Simulation summary

According to PET-OMat-S (machine-learned potential), intermetallic CuMo8 (#139) (constrained to the TiMo8 lattice) has a bulk modulus B of 199 GPa.
As measured, HfN (Fm-3m) has a formation enthalpy of -369.4 kJ/mol (NaCl type). According to MS2, delta-hafnium mononitride has an E_f of -1.85 eV per atom.
According to r2SCAN+D3(BJ), WMoSSe3 (#6) has a shortest Mo–neighbor distance in the first coordination shell of 2.410 Å and a longest Mo bond length in the first coordination shell of 2.538 Å.
At the rVV10 level, intermetallic Co3CuAl4 (#156) shows a magnetization M of 0.42 μB per atom.
At the DFT-PBEsol level, intermetallic AuAgNi6In4 (#156) shows an average volume per atom of 14.7 A^3/atom.
At the PBEsol+DMFT level, CdI2-type nickel(IV) oxide (C2/m before relaxation) shows a max. long-lived d moment (PM state) of 0.020 μB and an instantaneous d-shell moment (maximum over sites) of 1.198 μB.
At the DFT-PBEsol level, lithium neptunium sulfide (Li3NpS4) (#47) shows a density of 4.377 g/cm3 and an average nearest-neighbor distance ⟨d_NN⟩ of 2.516 Å.
At the PET-OMat-S (machine-learned potential) level, intermetallic LaNiRhSn2 (#129) shows a shear modulus (VRH average) of 35.64 GPa, a Young's modulus (Voigt–Reuss–Hill average) of 95.35 GPa, an elastic stiffness coefficient c11 of 144.4 GPa, an elastic stiffness coefficient c12 of 63.42 GPa, an elastic stiffness coefficient c13 of 83.59 GPa and an elastic stiffness coefficient c33 of 132.1 GPa.
According to PET-MAD-S 1.6 (machine-learned potential), Cd6STeSe4 (C2/m) has a lowest q = 0 optical phonon frequency ν_opt (minus sign if imaginary) of 23.57 cm⁻¹.
At the OFR2 level, Nb5Mo3 (P4/mmm) (at 20 GPa) shows a reflectance at 589 nm of 61.72 %, an index of refraction at 589 nm of 3.583, an extinction coefficient k at 589 nm of 4.054, an index of refraction at 193 nm of 1.035 and an extinction coefficient k at 193 nm of 3.298.
According to r2SCAN+D3(BJ), strontium boride (#221) (ε = -2.25% along [110], all other strain components zero) has a strain energy E_s of 5.471 meV per atom and a σ (uniaxial, tension positive) of -7.286 GPa.
According to DFT-r2SCAN, vanadium aluminum boride (V2AlB2) (#65) (constrained to the Mn2AlB2 lattice) has a magnetization M of 0.24 μB per atom.
At the DFT-r2SCAN level, Ta2MoSi2C5 (#156) (ordering with P3m1 symmetry, 36% of pairs unlike) shows an average volume per atom of 12.4 A^3/atom.
At the DFT-PBEsol level, V4Co4SiGe3 (#215) (remark: doubtful) shows a harmonic mean of the directional hole effective masses of 1.406 m_0.
According to DFT-PBEsol, intermetallic TiCo2PtAl2 (#38) has a magnetization M of 0.13 μB per atom.
At the PET-OMat-S (machine-learned potential) level, Cu3S2Se (#160) shows a shear modulus (VRH average) of 12.41 GPa, a Young's modulus (Voigt–Reuss–Hill average) of 35.37 GPa, an elastic stiffness coefficient c11 of 88.80 GPa, an elastic stiffness coefficient c12 of 70.07 GPa, an elastic stiffness coefficient c13 of 68.40 GPa and an elastic stiffness coefficient c33 of 121.6 GPa.